{"formula": "Li₁₃N₃S₂", "sg": "Amm2, no. 38", "xc": "r2SCAN+rVV10", "calculated E_gap [eV]": 1.91}
{"formula": "LiY2B6", "sg": "P2/m", "xc": "r²SCAN", "contribution of boron p states to the DOS at the Fermi energy [per eV per atom of any kind]": 0.179}
{"formula": "high-temperature Na₂Ti₃Cl₈", "xc": "r2SCAN+U", "remark": "the magnetic order is undecided", "magnetization M [μB per atom]": 0.00}
{"formula": "CuIn₃P₂Te₂", "sg": "P-4m2, no. 115", "xc": "r²SCAN", "cell volume per atom [Å³ per atom]": 27.9}